Computed values

compound & space group & theory & θ$_{D}$ from elastic constants [K] \\
\hline
Ni$_{4}$TiZrHfP$_{4}$ & No. 6 & SevenNet-0 (machine-learned potential) & 397.0 \\
Pd-Pt-Ni-Sn compound PdPt$_{5}$NiSn & No. 47 & SevenNet-0 (machine-learned potential) & 218.5 \\
strontium palladium arsenide (SrPd$_{2}$As$_{4}$) & No. 139 & HSE06 & 213.0 \\
Ti-Co-Al compound Ti$_{4}$Co$_{2}$Al$_{5}$ & No. 10 & r²SCAN & 573.4 \\
Cu2HgSiS4 & I-42m & PBEsol & 299.9 \\
SrBaGe$_{2}$N$_{4}$ & No. 82 & PBEsol & 397.2 \\
cobalt hafnium germanide (Co$_{2}$Hf$_{3}$Ge$_{4}$) & No. 12 & PBEsol & 341.7 \\
Cu$_{2}$Au$_{2}$Cs$_{4}$TeSe$_{2}$S & No. 1 & HSE06 & 103.4 \\
Nb-Ag compound Nb$_{3}$Ag$_{2}$ & No. 69 & r²SCAN & 320.8 \\
Al$_{5}$AsTe$_{4}$ & No. 71 & PET-OMAD-S (machine-learned potential) & 288.5 \\
lanthanum aluminum sulfide (La$_{3}$AlS$_{6}$) & No. 146 & HSE06 & 265.7 \\
AlGa$_{2}$P$_{2}$Sb & No. 8 & MACE-MPA-0+D3(BJ) (machine-learned potential) & 349.9 \\
TiSi$_{2}$C$_{3}$ & No. 44 & PBEsol & 731.6 \\
niobium tungsten boride (NbWB) & No. 63 & PBEsol & 538.1 \\
SrGaAlSe4 & No. 125 & PBEsol & 236.9 \\
titanium cobalt nickel germanide (Ti$_{2}$CoNiGe$_{2}$) & No. 26 & PET-OMat-S (machine-learned potential) & 444.0 \\